{"compound": "La2MnRh4Ge3", "space_group": "P-4m2", "system": "neutral rhodium vacancy (site 3 of 3), 30 atoms per supercell, pure elements as reference", "method": "r²SCAN", "remark": "not the ground state", "formation enthalpy [eV]": 1.52}
{"compound": "Hg5ZnTe6", "space_group": "P3m1", "system": "neutral mercury vacancy (site 4 of 5), 48 atoms per supercell, pure elements as reference", "method": "r²SCAN", "formation enthalpy [eV]": 1.39}
{"compound": "CuS2", "space_group": "R-3m", "system": "neutral copper vacancy, Cu-rich limit, 24-atom supercell", "method": "r²SCAN+D3(BJ)", "formation enthalpy [eV]": 0.80}
{"compound": "Mo2N", "space_group": "Pmmn", "system": "neutral molybdenum vacancy (14-fold site), N-rich limit, 24-atom supercell", "method": "SevenNet-0 (machine-learned potential)", "formation enthalpy [eV]": 1.58}